Calculations on GeS(001) (Pnma) with a Pt2Te3(0001) (R-3m) overlayer with r2SCAN+rVV10 with HSE06 band edges (remark: this method failed a lab check: a barrier's change between two metals on one substrate) yield an electron barrier of 1.21 eV and a hole barrier of 0.48 eV.
Calculations on CuW on amorphous SiO2 with r2SCAN (remark: a learned potential made the glass) yield an effective work function of 4.079 eV, a work function of the parted electrode of 4.209 eV and a unrelaxed work of separation of 0.893 J/m².
Calculations on a GaSb channel with an amorphous LaTaO4 dielectric with r2SCAN with hybrid band edges (remark: a learned potential made the glass; this method failed its lab check) yield an electron barrier of 2.009 eV and a hole barrier of 3.271 eV.
Calculations on Sc2Si2O7(110) (C2/m) with a MoP(10-10) (P-6m2) overlayer with r2SCAN+rVV10 with HSE06 band edges (remark: this method failed a lab check: a barrier's change between two metals on one substrate) yield an electron barrier of 2.39 eV and a hole barrier of 4.00 eV.
Calculations on Hg0.0625Zn0.75Cd0.1875S0.75Te0.25/Ge on GaAs(110) with HSE06+SOC (remark: this method failed a lab check: barrier for electrons) yield an electron barrier from the first layer into the second of 0.053 eV.
Calculations on the ZnP2(001) (P4_32_12)/Cs2S3(010) (Cmc2_1) interface with r2SCAN+rVV10 with HSE06 band edges yield a valence offset (film less substrate) of 0.99 eV and a conduction offset (film less substrate) of 0.69 eV.
Calculations on the InAsP (68.75% P)–InAs heterointerface, (110) orientation, at the in-plane lattice constant of InAs with HSE06+SOC yield an electron barrier from the first layer into the second of -0.181 eV, a hole barrier from the first layer into the second of -0.189 eV, a theoretical first layer's gap of 0.671 eV and a theoretical second layer's gap of 0.300 eV.
With r2SCAN with HSE06 band edges, we obtain for a ScAl3/SiGe(110) Schottky junction (remark: this method failed its lab check) an electron barrier of 0.43 eV and a hole barrier of 0.60 eV.
Calculations on quartz-structured GeO2(0001) with a Ru(0001) overlayer with r2SCAN+rVV10 (remark: this method failed a lab check: a work of adhesion's change between two substrates) yield a work of separation of 1.55 J/m², a work of adhesion (at most twice the metal's surface energy) of 1.55 J/m² and a contact angle of 121 degrees.
Calculations on Mo2N(001) (I4_1/amd) on ErSb(100) (Fm-3m) with r2SCAN+rVV10 yield a work of separation of 2.81 J/m², a shortest distance across of 2.29 Å and a contact potential of -0.41 eV.
With r2SCAN+rVV10 with HSE06 band edges, we obtain for Pm-3m FeCo(110) on P63/mmc MoSe2(0001) (remark: this method failed a lab check: a barrier's change between two metals on one substrate) an electron barrier of 0.60 eV and a hole barrier of 0.80 eV.
Calculations on chlorine on an interstitial interface site of a NiSi0.5Ge0.5(10-1) film on Si0.5Ge0.5(111) (0.94×10¹⁴/cm²) with r2SCAN (remark: an idealized interface; this method failed its lab check) yield a segregation energy (from the interior of Si0.5Ge0.5) of -2.18 eV and a segregation energy (from the interior of NiSi0.5Ge0.5) of -3.86 eV.
Calculations on AlGaAs2(001) (P-4m2) [zincblende (100)] with a NiSb(10-11) (P6_3/mmc) overlayer with r2SCAN+rVV10 with HSE06 band edges (remark: this method failed a lab check: a barrier's change between two metals on one substrate) yield an electron barrier of 0.84 eV and a hole barrier of 0.91 eV.
With r2SCAN+rVV10, we obtain for Ti2Se(100) (Pnnm) on Hf5Al3N(10-11) (P6_3/mcm) a work of separation of 3.06 J/m², a shortest distance across of 2.02 Å and a contact potential of -0.02 eV.
Calculations on FePt(001) (P4/mmm) on Cu2CdSnS4(001) (I-42m) with r2SCAN+rVV10 yield a shortest distance across of 2.31 Å and an interface dipole of -0.33 eV.
With r2SCAN with HSE06 band edges, we obtain for GdSi on Si(110) (remark: this method failed its lab check; 4f levels left out) an electron barrier of 0.47 eV and a hole barrier of 0.65 eV.
With r2SCAN, we obtain for an ErAu/β-Ga2O3(001) Schottky junction an interface energy of -3.54 J/m².
Calculations on VH2(111) (Fm-3m) on HfO2(111) (Fm-3m) with r2SCAN+rVV10 yield a shortest distance across of 1.91 Å and an interface dipole of 0.32 eV.
Calculations on a-SiO2/largely crystalline HfO2 with a layer of (Sr,Pr)Ox, Sr:Pr = 75:25 with r2SCAN (remark: a learned potential made the glass) yield a threshold shift of -0.888 V, an added thickness of 2.559 Å and an energy per cation from its crystalline oxide of -0.961 eV.
With r2SCAN+rVV10 with HSE06 band edges, we obtain for the RbHoS2(10-14) (R-3m)/RbSmS2(10-14) (R-3m) interface (remark: 4f levels left out) a valence offset (film less substrate) of 0.00 eV and a conduction offset (film less substrate) of 0.07 eV.
Calculations on ZnSnP2(101) (I-42d) with an IrSi(010) (Pnma) overlayer with r2SCAN+rVV10 with HSE06 band edges (remark: this method failed a lab check: a barrier's change between two metals on one substrate) yield an electron barrier of 0.85 eV and a hole barrier of 0.87 eV.
Calculations on CuAlSe2(110) (I-42d) on Ga2AsP(100) (P-4m2) [zincblende (110)] with r2SCAN+rVV10 yield a work of separation of 1.56 J/m², a shortest distance across of 2.21 Å and an interface dipole of 0.10 eV.
With r2SCAN+rVV10, we obtain for AuSn4(010) (Ccce) on Ti2GaC(0001) (P6_3/mmc) a work of separation of 3.43 J/m², a shortest distance across of 2.80 Å and a contact potential of -0.63 eV.
With r2SCAN with HSE06 band edges, we obtain for a ScIn3/3C-SiC(110) Schottky junction (remark: this method failed its lab check) an electron barrier of 0.74 eV and a hole barrier of 1.48 eV.
With r2SCAN+rVV10, we obtain for NiSi(001) (Pnma) on SrSe(100) (Fm-3m) a shortest distance across of 2.42 Å and an interface dipole of 2.00 eV.
With r2SCAN+rVV10, we obtain for ZrTe3(001) (P2_1/m) on AlF3(11-20) (R-3c) a shortest distance across of 3.41 Å and an interface dipole of -0.25 eV.
With r2SCAN+rVV10, we obtain for CaMoO4(001) with a Cu(001) overlayer (remark: this method failed a lab check: a work of adhesion's change between two substrates) a work of separation of 0.65 J/m², a work of adhesion (at most twice the metal's surface energy) of 0.65 J/m² and a contact angle of 133 degrees.
Calculations on H as an interstitial at the interface of CoSi2(111) on Si(111), type B (1.95×10¹⁴ per cm²) with HSE06 (remark: a lone dopant may differ; an idealized interface; the same calculation in r2SCAN failed its lab check) yield an electron barrier of 0.94 eV and a hole barrier of 0.22 eV.
Calculations on the LaSc0.75Y0.25O3–LaSc0.5In0.5O3 heterointerface, (001) orientation, at the in-plane lattice constant of LaSc0.5In0.5O3 with a dielectric-dependent hybrid+SOC (remark: this method failed a lab check: barrier for electrons) yield an electron barrier from the first layer into the second of 0.191 eV.
Calculations on an Au5Sn/AlGaAs2(110) Schottky junction with r2SCAN yield an interface energy of 0.47 J/m².
With r2SCAN, we obtain for crystalline Hf3AlC4 on amorphous ZrO2 with 2 O/nm² between them (remark: a learned potential made the glass; this method failed its lab check) an effective work function of 3.464 eV.
Calculations on TiW(100) (Fd-3m) [bcc (100)] on HoS(100) (Fm-3m) with r2SCAN+rVV10 yield a work of separation of 1.91 J/m², a shortest distance across of 2.44 Å and a contact potential of 1.79 eV.